Calculated properties

| Formula | Case | Method | Remark | Result |
|---|---|---|---|---|
| Si(NH$_2$)$_3$-NH$_2$ Si3N4 model cluster at the second transition state of its Si-N bond hydrolysis in pure water | 4 further explicit waters, in pure water, associative path; at this point: Si-N breaks | ωB97M-V/SMD//B3LYP-D4 | - | Si(central)–N(leaving) Wiberg index 0.18; IAO atomic charge at the Si centre 1.76 e; leaving-nitrogen IAO charge -0.82 e |
| a-In-Zn-O (cation ratio In:Zn = 1:2) | O atom (neighbours Zn at 1.97 Å (which has 4 O), Zn at 1.98 Å (4 O), In at 2.10 Å (6 O), In at 2.27 Å (6 O)), defect-free quenched configuration #5, spectral broadening 1 eV, measured ZnO peak used as the energy calibration standard | LAK with a full core hole on r2SCAN geometries | not checked against measurements; a learned potential made the glass | σ$_{peak}$ (O K-edge absorption, 1st of 4 peaks) 0.97 Mb; O K-edge absorption cross section at the 2nd of 4 peaks 0.86 Mb; peak absorption cross section σ$_{peak}$ at the oxygen K edge (3rd peak out of 4) 0.87 Mb; maximum cross-section of the 4th of 4 peaks in the O K-edge absorption spectrum 0.39 Mb |
| diamond-cubic germanium | arsenic–vacancy pair (E center), total magnetic moment 1 μB for q = -2 and 0 μB for q = -3 | HISS | - | configuration-coordinate difference ΔQ between the q = -2 and q = -3 equilibrium geometries 2.67 amu^½ Å; ΔR$_{max}$ between charge states -2 and -3 0.13 Å |
| GaN (P63mc) with Bi on 6.25% of the N sites (2.7×10²¹ cm⁻³) | periodic array of neutral dopants, at the undoped r2SCAN lattice, no spin-orbit coupling | HSE06 on r2SCAN geometries | not checked against measurements | host-band free-carrier density normalised to the dopant density 0.00; calculated host E$_g$ without dopants 3.199 eV |
| an O vacancy with added H near the interface of Al2O3 on As-terminated In0.5Ga0.5As(001) | 5.2 Å into the amorphous Al2O3 from interface 1, the upper As-terminated (001) face of In0.5Ga0.5As against Al2O3 | HISS | one site in one model; one charge is only metastable; the passivant doesn't stay bonded at the defect; includes a wider rearrangement of the stack; the same calculation in HSE06 missed its lab check | (+3/+1) charge transition level above the VBM of In$_{0.5}$Ga$_{0.5}$As -0.43 eV |
| diamond cubic silicon | bismuth–vacancy pair (E center), lowest-energy structure taken separately for each charge | HSE | the spin is unsure | ε(+1/0) − E$_{VBM}$ at ΔV/V = -1.5% (hydrostatic) 0.190 eV; ε(+1/0) − E$_{VBM}$ at ΔV/V = +1.5% (hydrostatic) 0.201 eV; charge transition level ε(+1/0) relative to the VBM at +2% biaxial strain in the (001) plane, most favorable defect orientation 0.017 eV; thermodynamic transition level (+1/0) relative to the valence band maximum, uniaxial stress along [110] giving -1% strain, energetically preferred orientation 0.177 eV; thermodynamic transition level (+1/0) relative to the valence band maximum, uniaxial stress along [110] giving +1% strain, energetically preferred orientation 0.181 eV |
| Al(iPr-amd)(CH$_3$)(ads) → Al(CH$_3$)(ads) + iPr-amd(ads) on NiAl(100) with Al termination | iPr-amd: N,N'-diisopropylacetamidinate | harmonic transition-state theory on rev-vdW-DF2 | this method missed its lab check on barriers; DFT didn't follow the whole path | log10(k$_f$/s⁻¹) at 200 °C 3.2; log10(k$_f$/s⁻¹) at 300 °C 4.9; log10(k$_f$/s⁻¹) at 400 °C 6.1; log10(k$_{rev}$/s⁻¹) at 300 °C, per site at unit coverages -1.2 |
| single Ar atom inserted into amorphous TaN | mean over cells, most stable site half filled in equilibrium with ideal Ar gas | PBEsol on rescaled r2SCAN geometries | not checked against measurements; a most stable site has a host atom moved to another place, and a lower one may have been missed; a learned potential made the glass | base-10 logarithm of the gas pressure in bar at 25 °C 63.5; base-10 logarithm of the gas pressure in bar at 100 °C 52.1; base-10 logarithm of the gas pressure in bar at 400 °C 31.8 |